- densified SiO2 glass, one HCl molecule, at one cell's lowest site, centred 3.01 Å from the nearest atom of the undisturbed glass, closest contact H to O 2.04 Å, at rest: r2SCAN+rVV10 (remark: the glass is a bond-switching model; for the intact gas, which may also react with the glass) harmonic vibrational frequency of the guest's highest mode with the glass atoms frozen 2790 cm-1, guest harm. vib. freq. (2nd highest, glass fixed) 450 cm-1, 3rd highest guest harmonic frequency in the frozen-host approximation 280 cm-1, 4th highest harmonic eigenfrequency of the guest with the glass immobilised 140 cm-1, 5th highest harmonic eigenfrequency of the guest with the glass immobilised 120 cm-1, 6th highest harmonic eigenfrequency of the guest with the glass immobilised 90 cm-1
- hydrogenated amorphous carbon (a-C:H, 36 at.% H, C96H54 cell), one NH3 molecule, at one cell's bottleneck, in a ring of 17 C atoms, centred 1.54 Å from the nearest atom of the undisturbed glass, closest contact H to H 1.67 Å, at the transition state: r2SCAN+rVV10 (remark: the glass is a bond-switching model; for the intact gas, which may also react with the glass) 7th highest harmonic eigenfrequency of the guest with the glass immobilised 620 cm-1, 8th highest harmonic eigenfrequency of the guest with the glass immobilised 440 cm-1, 9th highest harmonic eigenfrequency of the guest with the glass immobilised 340 cm-1, 10th highest harmonic eigenfrequency of the guest with the glass immobilised 310 cm-1, 11th highest harmonic eigenfrequency of the guest with the glass immobilised 260 cm-1
- hydrogenated a-SiCN containing 21 atom % H (Si46N32C26H28 supercell), one HCl molecule, at one cell's lowest site, centred 2.26 Å from the nearest atom of the undisturbed glass, closest contact H to C 1.90 Å, at rest: r2SCAN+rVV10 (remark: the glass is a bond-switching model; for the intact gas, which may also react with the glass) harmonic vibrational frequency of the guest's highest mode with the glass atoms frozen 2040 cm-1, guest harm. vib. freq. (2nd highest, glass fixed) 700 cm-1, 3rd highest guest harmonic frequency in the frozen-host approximation 530 cm-1, 4th highest harmonic eigenfrequency of the guest with the glass immobilised 180 cm-1, 5th highest harmonic eigenfrequency of the guest with the glass immobilised 160 cm-1, 6th highest harmonic eigenfrequency of the guest with the glass immobilised 110 cm-1
- amorphous SiC:H dielectric whose H atomic fraction is 42% (represented by Si40C44H60), one CO2 molecule, at one cell's bottleneck, centred 1.55 Å from the nearest atom of the undisturbed glass, closest contact O to H 1.92 Å, at the transition state: r2SCAN+rVV10 (remark: the glass is a bond-switching model; for the intact gas, which may also react with the glass) 7th highest harmonic eigenfrequency of the guest with the glass immobilised 170 cm-1, 8th highest harmonic eigenfrequency of the guest with the glass immobilised 90 cm-1